tetragonal Sr₂Ti₂O₅ in P4/mmm, tetragonal
functional: vdW-DF3-opt2
density of states within about 0.2 eV of the Fermi energy: 0.414 states/eV per atom

orthorhombic CoPdAs in Pnma, orthorhombic
functional: DFT (LDA)
volume: 12.8 A^3/atom

monoclinic MgVI₄ in P2/m, monoclinic
functional: DSH
maximum spin magnetic moment on a single atom: 2.730 Bohr magnetons

TiMo2Si3Ge3 in C2, +1.2% uniaxial strain along [010]
functional: mBEEF
density of states within about 0.2 eV of the Fermi energy: 0.358 states/eV per atom

tetragonal LaAg₂Pb₂ in I4/mmm, tetragonal
functional: PET-OMat-S (machine-learned potential)
remark: without LO-TO splitting
highest phonon wavenumber at q = 0 (without LO–TO splitting): 132 cm-1

orthorhombic Mn₅Pd in Pmmm, orthorhombic
functional: SevenNet-l3i5 (machine-learned potential)
remark: without LO-TO splitting
highest phonon wavenumber at q = 0 (without LO–TO splitting): 333 cm-1

Mo2NiCo in P4/mmm
functional: DFT-PBEsol
remark: doubtful
calculated electronic band gap: 0.00 eV

trigonal Mo₂Re₂S₃Te₅ in P3m1, trigonal, at 2 GPa
functional: DFT-PBEsol
density of states within about 0.4 eV of the Fermi energy: 0.466 states/eV per atom
maximum spin magnetic moment on a single atom: 0.000 Bohr magnetons

monoclinic lutetium dicarbide in C2/m, monoclinic
functional: DFT-PBEsol
formation energy from the elements: -0.29 eV atom⁻¹
measured: LuC2 (I4/mmm): formation enthalpy -117 kJ/mol, or -0.404 eV/atom (298 K)

monoclinic HfZrGa₂ in C2, monoclinic, -1.5% biaxial strain in the (100) plane
functional: DFT (r2SCAN)
density of states within about 0.4 eV of the Fermi energy: 0.530 states/eV per atom
strain energy per atom: 7.909 meV atom⁻¹
average in-plane stress (tensile positive): -4.329 GPa

monoclinic SrCaSnPbTe₄ in P2/m, monoclinic, +1% uniaxial strain along [010]
functional: hybrid DFT (HSE06)
calculated E_g (direct): 1.728 eV
directional harmonic mean hole mass ⟨1/m_h*⟩⁻¹: 0.313 m0
strain energy per atom: 0.280 meV atom⁻¹
uniaxial stress σ (positive in tension): 0.458 GPa

orthorhombic WHfS₄ in Cmm2, orthorhombic
functional: vdW-DF3-opt1
calculated electronic band gap: 0.00 eV